{"compound": "BaNiS₂", "space_group": "I2₁2₁2₁", "method": "HSE06", "max. atomic moment [μ_B]": 1.52, "saturation magnetization [T]": 0.00}